Calculated properties

When an In atom (with a share of the trapped electrons; neighbours O at 2.11, 2.15, 2.29 and 2.42 Å; nearest metal Zn at 2.61 Å; 2.18 Å from the defect) at an O vacancy holding one H (charge -1; as H on metal; the missing O was bonded to 1 In, 1 Ga and 1 Zn; nearest metals Zn at 1.5 Å, Ga at 1.9 Å, In at 2.2 Å, Zn at 2.7 Å and In at 3.1 Å) in amorphous InGaZnO4 of low density (5.24 g/cm³) is calculated with LAK on r2SCAN geometries (remark: such values missed their lab check, which had only other elements; a learned potential made the glass; metals trap two of the electrons, and in HSE06 such forms are almost never as stable as charge +1), the ¹¹⁵In quadrupolar coupling constant C_Q is -403 MHz and the EFG asymmetry parameter η is 0.28. When an N atom (bonded to 2 C, and to Ga of the surface) of intact adsorbed pyridine on bare (110) face of GaAs (θ = 0.74 nm⁻²) is calculated with r2SCAN+rVV10, the interatomic distance between bonded N and C atoms is 1.34 Å, the N–Ga(surf) bond length is 2.09 Å and the height above the topmost non-hydrogen atom of the adsorbate-free surface is 1.4 Å. When AlClI2* on Al-terminated θ-CuAl2(001) is calculated with r2SCAN+rVV10//rev-vdW-DF2 (remark: the same calculation in rev-vdW-DF2 missed its lab check), the E_ad (negative = bound) is -2.07 eV and the formation energy (reference phases: Al(s), HCl(g), HI(g), H2(g)) is -4.99 eV. When the gas-phase dissociative electron attachment e⁻ + HfMeCl3 → HfMeCl2⁻ + Cl is calculated with CCSD(T)//ωB97X-D3(BJ) (remark: not checked against measurements), the thermochemical threshold at 0 K is 4.21 eV. We ran transition-state theory on r2SCAN+rVV10 on the reaction Si-H* + EtOH → Si-OEt* + H2 (EtOH = ethanol) on Si(100) (2×1) reconstructed surface with every dimer atom capped by one H (1.18 nm² surface unit cell, gas-phase pressure of 10 Pa) (remark: this method missed its lab check on sticking probabilities; with estimated vibrations) and found that its log10(r_net / s⁻¹) per site at 150 °C, competing reactions neglected is -11.9, its log10(r_net / s⁻¹) per site at 250 °C, competing reactions neglected is -9.5, its log10(r_net / s⁻¹) per site at 350 °C, competing reactions neglected is -7.9 and its log10(r_net / s⁻¹) per site at 450 °C, competing reactions neglected is -6.7. We ran HSE06-D3(BJ)//r2SCAN+rVV10 on the reaction Y* + CH3OH(g) → Y(OCH3)* + H* (on O) at a top Y atom (originally bonded to 5 O) on adsorbate-free Y2O3(111) (bixbyite) (A = 1.94 nm² per surface cell) (remark: not checked against measurements; a state may be metastable) and found that its reaction energy of the ligand's uptake is -0.71 eV. We ran B3LYP-D4/C-PCM with 12 explicit outer waters on [Ti(C6H5O3)(OH)3(H2O)] dissolved in water (octahedral, singlet, ligand bound by 1 carbonyl O and 1 phenolic O; ligand, in any protonation state: maltolate) and found that its mean bond length from Ti to the ligand's phenolic O is 2.038 Å, its mean bond length from Ti to the ligand's carbonyl O is 2.136 Å, its average Ti–OH bond length is 1.848 Å, its mean bond length ⟨Ti–O_w⟩ is 2.266 Å, its number of H-bonds donated by the solute to the outer waters is 4 and its number of hydrogen bonds donated to the solute by outer-shell water molecules is 5. When a vacant W site (VW) in Al5W in P6_322 is calculated with r2SCAN + dilute-defect thermodynamics (remark: not checked against measurements), the effective defect formation energy in the stoichiometric compound at low temperature is 2.18 eV. When the bcc Mo(110) / Al-terminated θ-CuAl2(110) junction (from bottom to top, interface supercell of 15:5 surface cells, strain no more than 2.8%, close-packed rows 2° off those of the crystal before) is calculated with RPBE (remark: the same calculation in r2SCAN missed its lab check; an idealized interface), the work of adhesion between bottom Mo and top CuAl2 is 2.57 J m⁻². When substitutional P on the Ru site at the Σ3 (111)[1-10] symmetric tilt grain boundary of CsCl-type RuAl (Γ = 1/0.62 atoms/nm²) is calculated with RPBE (remark: not checked against measurements; the fracture surfaces are metastable), the Rice-Wang change in cleavage work per impurity atom (negative when embrittling), impurity at its minimum-energy site on either cleaved surface is -1.50 eV. We ran PBE0-D3(BJ)//ωB97X-D3(BJ) on the gas-phase dissociation Hf(OMe)4(OH2) → Hf(OMe)4 + H2O (remark: not checked against measurements) and found that its bond dissociation energy at 0 K is 0.37 eV. We ran HSE on Cu at the Ti position (CuTi) in rutile (TiO2) (charge -2, spin 1/2, about C2h symmetry, nucleus: Ti with 6 O at 1.85 to 2.12 Å, 3.44 Å from the atom with the most spin, mean of 2 alike) (remark: hardly checked against measurements for such a metal) and found that its principal value of A(⁴⁷Ti) with the smallest magnitude is -0.26 MHz, its intermediate-magnitude principal value of the ⁴⁷Ti hyperfine tensor is -0.77 MHz, its largest-magnitude principal value of the ⁴⁷Ti hyperfine tensor is -1.36 MHz and its core-polarization contribution to the ⁴⁷Ti isotropic hyperfine coupling is 0.46 MHz. When Hf(NO3)4 adsorbed on clean Co(0001) (slab cell with a surface area of 0.84 nm²) is calculated with optB88-vdW//r2SCAN+rVV10 (remark: not checked against measurements; a lower, reacted state exists), the molecular adsorption energy (negative if bound) is -2.33 eV. We ran PBEsol + Landauer transport on bcc Mo bicrystal containing interstitial C at an asymmetric Σ75 boundary, (3 -4 0)∥(2 -11 10), misoriented by 52.2° (site ranked 102 of 140 by stability with a machine-learned interatomic potential (1 = most stable), 0.67 solute atoms/nm²) (remark: the same calculation in r2SCAN missed its lab check on pure metals' clean boundaries) and found that its increase in resistance-area product over the clean boundary is 0.057 fΩ m², its resistance-area product is 0.963 fΩ m², its mean electron reflectivity seen from the (3 -4 0) grain is 54.3 %, its mean electron reflectivity seen from the (2 -11 10) grain is 53.6 % and its conductance per area from the Landauer formula is 0.5600 ×10¹⁵ S/m². When the reaction TiNF* → TiF* + N* on N/Ti-terminated TiN(100) is calculated with r2SCAN+rVV10//rev-vdW-DF2 (remark: this method puts whole depositions too far uphill), the ΔE of reaction with adsorbates at infinite separation is 3.15 eV. We ran transition-state theory on r2SCAN+rVV10 on one Ar atom in amorphous SiO2 of ordinary density, built by bond switching (at one cell's bottleneck, in a ring of 12 Si and 12 O atoms, centred 2.53 Å from the nearest atom of the undisturbed glass, closest contact Ar to O 2.74 Å) (remark: this method missed its lab check on average over such films; the glass is a bond-switching model; uncertain by an order of magnitude or more; this model of silica is too open, and so too permeable) and found that its log₁₀ gas permeability in mol·m/(m²·s·Pa), that cell, dilute limit, 25 °C is -20.4, its log₁₀ gas permeability in mol·m/(m²·s·Pa), that cell, dilute limit, 200 °C is -18.0, its log₁₀ gas permeability in mol·m/(m²·s·Pa), that cell, dilute limit, 400 °C is -16.8 and its log₁₀ gas permeability in mol·m/(m²·s·Pa), that cell, dilute limit, 900 °C is -15.5. When the fourth transition state in the aqueous cleavage of the Si-O bond of Si(OSiH3)F2-OSiH3 (a cluster model of SiO2) by HF (6 further explicit waters, etchant at 1 mol/L, associative path; at this point: Si-O breaks) is calculated with B3LYP-D4/C-PCM, the distance between the central Si and the leaving O is 2.926 Å and the imaginary frequency (absolute value) is 59 cm-1. We ran CCSD(T)//PBE0-D3(BJ) on the gas-phase reaction SeFCl → SeCl + F and found that its BDE_298 is 318.9 kJ mol⁻¹. When an In atom (bonded to 5 O; 3.17 Å from the defect) at interstitial H (charge +1; as a hydroxyl; nearest metals Zn at 2.3 Å, Zn at 2.4 Å, Zn at 2.8 Å, In at 2.9 Å and Zn at 2.9 Å) in amorphous In-Ga-Zn oxide (In:Ga:Zn = 4:2:3) is calculated with r²SCAN (remark: such values missed their lab check, which had only other elements; a learned potential made the glass), the ¹¹⁵In quadrupolar coupling constant C_Q is 234 MHz and the EFG asymmetry parameter η is 0.82. We ran r²SCAN on a Zn atom (bonded to 4 O; 3.97 Å from the defect) at interstitial H (charge +1; as a hydroxyl; nearest metals Zn at 2.4 Å, Zn at 2.4 Å, In at 2.7 Å, In at 2.8 Å and In at 2.8 Å) in amorphous multicomponent oxide with In, Ga and Zn cations in a mole ratio of 2:1:3 (remark: not checked against measurements; a learned potential made the glass; without the cell's charged background, about 0.2 eV higher per unit of positive charge; with the core hole its sign may differ) and found that its initial-state zinc 1s core-electron binding energy minus its mean value in the film without defects is 0.29 eV and its initial-state contribution to the Zn 1s binding energy shift, referenced to the same atom with no defect present is 0.03 eV. When the reaction [C2H5O]* + Ru(EtCp)2 → EtCp* + [C2H5O]Ru(EtCp) (Ru(EtCp)2 = bis(ethylcyclopentadienyl)ruthenium) at a full inhibitor layer of ethanol (bound by EtOH + OH* → C2H5O* + H2O; 4.7 per nm²), less one molecule per cell, on amorphous Ta2O5 with 4.7 OH per nm² (1.27 nm² cell, gas at 10 Pa) is calculated with transition-state theory on HSE06-D3(BJ)//r2SCAN+rVV10 (remark: not checked against measurements; no saddle was found; one patch of a glass that a learned potential made; the products lie above the transition state; the slab has a lower form; with estimated vibrations), the log10(r_net / s⁻¹) per site at 150 °C, competing reactions neglected is -27.6, the log10(r_net / s⁻¹) per site at 250 °C, competing reactions neglected is -21.7 and the log10(r_net / s⁻¹) per site at 350 °C, competing reactions neglected is -17.6. When the reaction Mo(NH)(PF3)3* → MoN(PF3)3* + H* on Mo/N-terminated β-Mo2N(001) is calculated with optB88-vdW//rev-vdW-DF2 (remark: the same calculation in rev-vdW-DF2 missed its lab check), the intrinsic activation energy of the surface step, from the adsorbed reactant is 1.28 eV. When gaseous Zr(MeCp)(OMe)⁻ (doublet, anion of: methoxo(methylcyclopentadienyl)zirconium) is calculated with B2GP-PLYP-D3(BJ)//ωB97X-D3(BJ) (remark: a ground state's spin is unsure; spin-contaminated), the quartet-state electronic energy with respect to the doublet state is 0.06 eV. When Ru(hfac)(CO)2 adsorbed on Ru(0001) (hfac: hexafluoroacetylacetonate) is calculated with rev-vdW-DF2 (remark: this method missed its lab check), the formation energy E_f with respect to solid ruthenium and gaseous CH4, H2O, HF and H2 is 10.43 eV.